Computed values

Calculations on tetrakis(dimethylamido)hafnium adsorbed on bare RuO2(110) surface (in-plane cell area 1.18 nm²) with r2SCAN+rVV10 (remark: r2SCAN+rVV10's magnetism here may be an artefact) yield a ΔE_ads for the molecularly adsorbed state (negative = stable) of -4.79 eV.

Calculations on the reaction [C4H7O]* + Hf(NMe2)4 → NMe2* + [C4H7O]Hf(NMe2)3* (Hf(NMe2)4 = tetrakis(dimethylamido)hafnium) at a full inhibitor layer of butanal (bound by butanal → C4H7O* + ½ H2; 5.4 per nm²) on bare platinum(111) (1.67 nm² periodic slab, gas held at 10 Pa) with transition-state theory on rev-vdW-DF2//r2SCAN+rVV10 (remark: not checked against measurements; a structure isn't fully relaxed; from a constrained structure, not a true saddle; the reference layer relaxed to a lower form; with estimated vibrations) yield a log10 of the first-order rate constant for reaction of the adsorbed species, in s⁻¹, at 250 °C of -23.4.

With r2SCAN+rVV10, we obtain for MoCl5 adsorbed on a full inhibitor layer of 2,2,6,6-tetramethyl-3,5-heptanedione (enol) (bound by Hthd → C11H19O2* + ½ H2; 1.7 per nm²) on bare TiN(100) (1.78 nm² cell) a shortest adsorbate–surface Cl–Ti distance (Cl of the adsorbate, Ti of the surface) of 2.37 Å, a precursor Mo height above the top non-hydrogen atom of the undisturbed layer of -3.3 Å and a net molecular charge in the adsorbed state (Bader partitioning) of -1.60 e.

With transition-state theory on r2SCAN+rVV10, we obtain for the reaction C2F3O* → CF3* + CO* at a full inhibitor layer of CF3COOH (bound by CF3COOH → C2OF3* + O* + ½ H2; 3.4 per nm²) on bare tungsten(110) (in-plane cell area 1.48 nm²) (remark: this method missed its lab check on layers' densities and losses; the products may lie far above their lowest places; with estimated vibrations) a log10 of the rate constant of the reverse reaction in s⁻¹ at 250 °C of 5.4.

Calculations on the reaction [C5H4N]H* + Ru(EtCp)2 → [C5H4N]Ru(EtCp)* + EtCpH (Ru(EtCp)2 = bis(ethylcyclopentadienyl)ruthenium) at a full inhibitor layer of pyridine (bound by pyridine → C5H4N* + H*; 2.0 per nm²), less one molecule per cell, on amorphous MoO3 with 4.1 OH per nm² (a model of molybdenum's native oxide) (1.46 nm² cell, gas at 10 Pa) with transition-state theory on rev-vdW-DF2//r2SCAN+rVV10 (remark: not checked against measurements; a structure isn't fully relaxed; from a constrained structure, not a true saddle; one patch of a glass that a learned potential made; with estimated vibrations) yield a log10 of the first-order rate constant for reaction of the adsorbed species, in s⁻¹, at 250 °C of -16.1.

With transition-state theory on optB88-vdW//r2SCAN+rVV10, we obtain for the reaction [C4H9O3P]H* + MoCl5 → [C4H9O3P]MoCl4* + HCl at a full inhibitor layer of butylphosphonic acid (bound by BuPO3H2 → PC4H10O3* + H*; 2.8 per nm²) on wurtzite CoO(0001) with 5.7 bridging OH per nm² (a model of native cobalt oxide) (1.40 nm² periodic slab, gas held at 10 Pa) (remark: not checked against measurements; a chelated product may be lower; an unconfirmed saddle; its electronic state is in doubt; this method nearly closes the oxide's gap; with estimated vibrations) a log10 of the rate constant of the reverse reaction in s⁻¹ at 400 °C of 12.8.

Calculations on bis(ethylcyclopentadienyl)ruthenium adsorbed on a full inhibitor layer of aniline (bound by aniline + OH* → C6H6N* + H2O; 4.9 per nm²), less one molecule per cell, on hydroxylated wz-ZnO(0001) slab with a bridging OH surface density of 5.6 nm⁻² (in-plane cell area 1.44 nm²) with rev-vdW-DF2//r2SCAN+rVV10 (remark: not checked against measurements; the polar slab has an unscreened field) yield a ΔE_ads for the molecularly adsorbed state (negative = stable) of -0.59 eV.

Calculations on bis(cyclopentadienyl)ruthenium adsorbed on α-cristobalite SiO2(101) with 4.9 NH2 per nm² (1.63 nm² cell) with transition-state theory on r2SCAN+rVV10 (remark: not checked against measurements; the slab has a lower form; the surface is metastable, as it has a lower form) yield an Arrhenius activation energy for molecular desorption (250 °C) of 0.68 eV, a log10 of the desorption prefactor of the molecularly adsorbed species in s⁻¹ at 250 °C of 16.4, a log10(k_des/s⁻¹) for molecular desorption at 150 °C of 8.2, a log10(k_des/s⁻¹) for molecular desorption at 250 °C of 9.8, a log10(k_des/s⁻¹) for molecular desorption at 350 °C of 10.9 and a log10(k_des/s⁻¹) for molecular desorption at 450 °C of 11.6.

With transition-state theory on rev-vdW-DF2//r2SCAN+rVV10, we obtain for the reaction [C4H9O3P]H* + MoF6 → [C4H9O3P]MoF5* + HF at a full inhibitor layer of butylphosphonic acid (bound by BuPO3H2 → PC4H10O3* + ½ H2; 5.9 per nm²), less one molecule per cell, on bare Mo(110) (1.54 nm² cell, gas at 10 Pa) (remark: not checked against measurements; each molecule is taken to wait as the bound ion; from a constrained structure, not a true saddle; the reference layer relaxed to a lower form; the top may be a constrained point on the way into the layer; with estimated vibrations) a log10 of the probability of reaction per gas-surface collision at 400 °C of -3.9.

With transition-state theory on rev-vdW-DF2//r2SCAN+rVV10, we obtain for the reaction O-[C6H11]* + MoO2Cl2 → O-MoOCl2(O[C6H11])* at a full inhibitor layer of 3-hexyne (bound by hexyne + H* → C6H11*; 2.7 per nm²), less one molecule per cell, on W native oxide, modeled as a-WO3 with 4.1 OH/nm² (1.46 nm² periodic slab, gas held at 10 Pa) (remark: not checked against measurements; one patch of a glass that a learned potential made; the product can fall back, so it assumes a further step that takes 1 s; with estimated vibrations) a log10 of the net turnover frequency in s⁻¹ at 250 °C, neglecting competing reactions of -16.5, a log10 of the net turnover frequency in s⁻¹ at 400 °C, neglecting competing reactions of -13.2 and a log10 of the net turnover frequency in s⁻¹ at 550 °C, neglecting competing reactions of -12.9.

With rev-vdW-DF2//r2SCAN+rVV10, we obtain for 3-hexyne adsorbed on bare cubic TaN(100), distorted (1.54 nm² cell) (remark: not checked against measurements; a structure isn't fully relaxed; its electronic state is in doubt; the ideal slab's distortion is peculiar to this cell) a ΔE_ads for the molecularly adsorbed state (negative = stable) of -2.07 eV.

Calculations on the reaction NH2* + HexSH → C6H13S* + NH3 (HexSH = hexanethiol) on amorphous Si3N4 surface with 4.3 NH2 nm⁻² and 4.3 NH nm⁻² (1.16 nm² periodic slab, gas held at 10 Pa) with transition-state theory on rev-vdW-DF2//r2SCAN+rVV10 (remark: this method missed its lab check on sticking probabilities; its edge-sharing tetrahedra may be unusually reactive; one patch of a glass that a learned potential made; the slab has a lower form) yield a log10 of the rate constant of the reverse reaction in s⁻¹ at 250 °C of 1.2.

Calculations on HfCl4 adsorbed on a full inhibitor layer of aniline (bound by aniline + OH* → C6H6N* + H2O; 4.2 per nm²), less one molecule per cell, on amorphous HfO2 with 6.7 OH/nm² (1.19 nm² periodic slab, gas held at 10 Pa) with transition-state theory on HSE06-D3(BJ)//r2SCAN+rVV10 (remark: not checked against measurements; it binds more strongly between the inhibitors; one patch of a glass that a learned potential made; rates may be too high at low temperature; with estimated vibrations) yield a log₁₀ of the equilibrium fractional surface coverage of the undissociated molecule at 250 °C, reactions excluded of -4.9.

Calculations on the reaction Si-H* + GeCl4 → Si-GeCl3* + HCl on Si(110), with one H on each top Si atom (1.25 nm² cell) with rev-vdW-DF2//r2SCAN+rVV10 (remark: not checked against measurements) yield a reaction energy with the products still adsorbed, referenced to the separated reactants of -0.29 eV, a reaction energy from the separated reactants to the separated products of -0.05 eV and a desorption energy of the gaseous by-product of 0.24 eV.

Calculations on the reaction CoCp(CO)2 → Co(C5H5)(CO)* + CO* (CoCp(CO)2 = dicarbonyl(cyclopentadienyl)cobalt) at a full inhibitor layer of aniline (bound by aniline → C6H6N* + ½ H2; 2.0 per nm²), less one molecule per cell, on bare cobalt(0001) (1.47 nm² periodic slab, gas held at 10 Pa) with transition-state theory on optB88-vdW//r2SCAN+rVV10 (remark: not checked against measurements; from a constrained structure, not a true saddle; with estimated vibrations) yield a log10 of the net turnover frequency in s⁻¹ at 150 °C, neglecting competing reactions of 4.3, a log10 of the net turnover frequency in s⁻¹ at 250 °C, neglecting competing reactions of 4.2 and a log10 of the net turnover frequency in s⁻¹ at 350 °C, neglecting competing reactions of 4.2.

Calculations on tricarbonyl(trimethylenemethane)ruthenium adsorbed on a full inhibitor layer of butanoic acid (bound by nPrCOOH → C4H7O2* + ½ H2; 6.3 per nm²), less one molecule per cell, on bare ruthenium(0001) (1.57 nm² periodic slab, gas held at 10 Pa) with transition-state theory on r2SCAN+rVV10 (remark: not checked against measurements; with estimated vibrations) yield a log₁₀ of the equilibrium fractional surface coverage of the undissociated molecule at 250 °C, reactions excluded of -10.8.

With rev-vdW-DF2//r2SCAN+rVV10, we obtain for the reaction [C6H6N]* + MoO2Cl2 → Cl* + [C6H6N]MoO2Cl at a full inhibitor layer of aniline (bound by aniline + OH* → C6H6N* + H2O; 3.3 per nm²), less one molecule per cell, on hydroxylated (0001) surface of hexagonal La2O3 with 10.0 OH groups per nm² (in-plane cell area 1.20 nm²) (remark: not checked against measurements; from a constrained structure, not a true saddle; the products lie above the transition state; the slab has a lower form; the surface has many forms, and lower ones may exist) an apparent barrier (transition state vs. separated reactants) of -1.13 eV.

Calculations on MoO2Cl2 adsorbed on a full inhibitor layer of (dimethylamino)trimethylsilane (bound by SiMe3(NMe2) → SiC5H14N* + ½ H2; 2.0 per nm²), less one molecule per cell, on bare rhodium(111) (0.99 nm² periodic slab, gas held at 10 Pa) with transition-state theory on optB88-vdW//r2SCAN+rVV10 (remark: not checked against measurements; its electronic state is in doubt; r2SCAN+rVV10's magnetism here may be an artefact; with estimated vibrations) yield a log₁₀ of the equilibrium fractional surface coverage of the undissociated molecule at 400 °C, reactions excluded of 0.0.

Calculations on bis(ethylcyclopentadienyl)ruthenium adsorbed on a full inhibitor layer of butanethiol (bound by BuSH → C4H9S* + ½ H2; 5.9 per nm²) on bare copper(100) (in-plane cell area 1.01 nm²) with optB88-vdW//r2SCAN+rVV10 (remark: not checked against measurements; crowded by its periodic images) yield a ΔE_ads for the molecularly adsorbed state (negative = stable) of -0.95 eV.

Calculations on the reaction MoOF3* + H2 → MoHOF2* + HF on amorphous Ta2O5 at 4.7 OH per nm² with surface O-MoOF3* formed via O-H* + MoOF4 → O-MoOF3* + HF (1.27 nm² periodic slab, gas held at 10 Pa) with transition-state theory on rev-vdW-DF2//r2SCAN+rVV10 (remark: not checked against measurements; an unconfirmed saddle; one patch of a glass that a learned potential made; the precursor's own reaction is doubtful; the slab has a lower form; with estimated vibrations) yield a log10 of the net turnover frequency in s⁻¹ at 150 °C, neglecting competing reactions of -12.6, a log10 of the net turnover frequency in s⁻¹ at 250 °C, neglecting competing reactions of -9.4, a log10 of the net turnover frequency in s⁻¹ at 350 °C, neglecting competing reactions of -7.3 and a log10 of the net turnover frequency in s⁻¹ at 450 °C, neglecting competing reactions of -5.9.

Calculations on (tert-butyl)phosphine adsorbed on hydrogen-passivated Si0.5Ge0.5(100)-(2×1) surface with a single H on every dimer atom (1.22 nm² periodic slab, gas held at 10 Pa) with transition-state theory on HSE06-D3(BJ)//r2SCAN+rVV10 (remark: not checked against measurements; one random arrangement of the alloy) yield a log₁₀ of the equilibrium fractional surface coverage of the undissociated molecule at 250 °C, reactions excluded of -8.1.

Calculations on the reaction [C4H9S]* + Hf(NMe2)4 → NMe2* + [C4H9S]Hf(NMe2)3 (Hf(NMe2)4 = tetrakis(dimethylamido)hafnium) at a full inhibitor layer of butanethiol (bound by BuSH → C4H9S* + ½ H2; 6.5 per nm²) on bare NiAl(110) (0.92 nm² cell) with optB88-vdW//r2SCAN+rVV10 (remark: not checked against measurements; a surface atom is drawn up, over an unknown barrier) yield a reaction energy with the products still adsorbed, referenced to the separated reactants of 0.70 eV.